{"formula": "HfSe2Te2Ti", "sg": "P3m1", "case": "biaxially strained by -1% in the (0001) plane", "xc": "r2SCAN+rVV10", "cell parameter a [Å]": 3.730, "unit cell dimension c [Å]": 13.04, "density [g/cm³]": 6.761, "average nearest-neighbor distance ⟨dNN⟩ [Å]": 2.673, "smallest first-neighbour distance of tellurium [Å]": 2.799, "maximum first-shell bond length around tellurium [Å]": 2.865}